alpha-Al2O3 (R-3c), vanadium (V, which isn't a vacancy) on Al's site, charge +1, spin 1/2, about C1 symmetry, nucleus: Al with 6 O at 1.84 to 1.98 Å, 3.55 Å from the atom with the most spin by r2SCAN on HSE06 geometries (remark: the isotropic part lacks core polarization) => ²⁷Al isotropic hyperfine coupling constant 9.40 MHz, ²⁷Al anisotropic hyperfine constant b (A∥ = a + 2b) 1.11 MHz
wurtzite AlN (P63mc), C(N)–B(Al) complex, charge 0, spin 1/2, about C1 symmetry, nucleus: Al with 3 N at 1.87 to 1.88 Å and 1 C at 2.10 Å, 2.1 Å from the atom with the most spin by DFT-HSE06 (remark: the isotropic part lacks core polarization) => ²⁷Al isotropic hyperfine coupling constant 65.2 MHz, ²⁷Al anisotropic hyperfine constant b (A∥ = a + 2b) 17.4 MHz